- trigonal Ga₂Al₂Se₃S (space group #156), at 2 gigapascals: GLLB-SC calculated smallest direct gap 2.395 eV